Simulation summary

At the r2SCAN+rVV10 level, (cyclopentadienyl)tris(dimethylamido)hafnium adsorbed on a full inhibitor layer of C6H6 (bound by C6H6 → C6H5* + ½ H2; 2.7 per nm²) on bare W(110) (1.48 nm² cell) (remark: not checked against measurements) shows a non-dissociative adsorption energy (negative if bound) of -0.91 eV.

According to optB88-vdW//r2SCAN+rVV10, tetraisopropoxohafnium adsorbed on a full inhibitor layer of bis(dimethylamino)dimethylsilane (bound by SiMe2(NMe2)2 + H* → SiC4H12N* + C2H7N; 2.1 per nm²) on amorphous SiO2 with 4.1 OH per nm² (1.45 nm² cell) (remark: not checked against measurements; one patch of a glass that a learned potential made; the slab has a lower form) has a non-dissociative adsorption energy (negative if bound) of -1.30 eV.

According to rev-vdW-DF2//r2SCAN+rVV10, RuO4 adsorbed on a full inhibitor layer of 2,2,6,6-tetramethyl-3,5-heptanedione (enol) (bound by Hthd → C11H19O2* + ½ H2; 1.9 per nm²), less one molecule per cell, on bare Ru(0001) (1.57 nm² cell) (remark: not checked against measurements; the adsorbed precursor has a lower state, perhaps behind a barrier) has a non-dissociative adsorption energy (negative if bound) of -4.32 eV.

According to rev-vdW-DF2//r2SCAN+rVV10, tricarbonyl(trimethylenemethane)ruthenium adsorbed on a full inhibitor layer of HCOOH (bound by HCOOH + NH2* → CHO2* + NH3; 4.3 per nm²) on a-Si3N4 slab terminated by NH2 (4.3 nm⁻²) and NH (4.3 nm⁻²) (simulation cell cross-section 1.16 nm²) (remark: not checked against measurements; one patch of a glass that a learned potential made; the slab has a lower form) has a non-dissociative adsorption energy (negative if bound) of -0.54 eV.